DFT results

r²SCAN+U run on O′3-type Na3Co2SbO6 finished: magnetic moment = 0.50 μB per atom
r²SCAN+rVV10 run on barium titanium sulfide (Ba2TiS4) (Pnma), temperature: 300 K finished: cubic forces at classical thermal displacements percent of harmonic = 18, four phonon percent of heat carrying phonons scattering = 17, tunnelling percent of conductivity = 43
r2SCAN run on yttrium magnesium palladium germanide (Y3Mg3PdGe2) (P-62m) finished: superconducting temperature at other mu star (0.10) = 0.00 K, superconducting temperature at other mu star (0.16) = 0.00 K
r²SCAN+SOC run on hexagonal SmH3 (P-3c1), free carriers (electrons) (remark: The undoped crystal's own electrons and holes change the coefficient by 10 μV/K or more up to 10¹⁸ per cm³ at 300 K, up to 10¹⁹ at 600 K and up to 10¹⁹ at 900 K, and the second set's often at heavier doping and lower temperature too. Those values, of which some even have their sign reversed, hang on the gap, and on giving electrons and holes the same relaxation time. r2SCAN usually makes a gap too narrow. In the DFT code and without spin-orbit coupling, HSE06 gives these bands a gap of 0.43 eV) finished: Seebeck coefficient at 900 K (doping 1e+18 per cm³) = 15 μV/K, Seebeck coefficient at 900 K (doping 1e+19 per cm³) = -66 μV/K, Seebeck coefficient at 900 K (doping 1e+20 per cm³) = -149 μV/K
r2SCAN run on thulium gold antimonide (Tm3Au3Sb4) (I-43d) finished: mean longitudinal polar phonon = 12 meV
r2SCAN run on potassium chromium sulfide (KCr3S5) (C2/m), temperature: 300 K finished: median speed (heat carriers along the best direction) = 2.2 km/s, median lifetime (heat carriers along the best direction) = 7.1 ps
r2SCAN run on defect chalcopyrite HgGa2S4 (I-4) (remark: signs depend on the cell's orientation) finished: piezoelectric strain coefficient (d14) = 9.0 pC/N, piezoelectric strain coefficient (d15) = -6.3 pC/N, piezoelectric strain coefficient (d31) = -4.3 pC/N, piezoelectric strain coefficient (d36) = 8.5 pC/N
r²SCAN+rVV10 run on lanthanum bismuth sulfide (LaBiS3) (P2_1/m), temperature: 600 K finished: frequency below which heat is carried in 100 nm grains (50%) = 48 cm-1, frequency below which heat is carried in 100 nm grains (90%) = 148 cm-1